Mg2MnWN4 (space group P21/m) by DFT-r2SCAN -> net magnetization 0.00 μB per atom
Nb4Fe7Si (space group #164) by r2SCAN+rVV10 -> net magnetization 0.00 μB per atom